| Compound | Case | Functional | Mean H–F distance (defect H to 2 F neighbours) [Å] | H···A distance (A = nearest acceptor faced by the defect H, here F) [Å] |
|---|---|---|---|---|
| fluorite CaF$_2$ | interstitial H atom, charge +1, D2h symmetry | HSE06 at r2SCAN's lattice | 1.118 | 1.119 |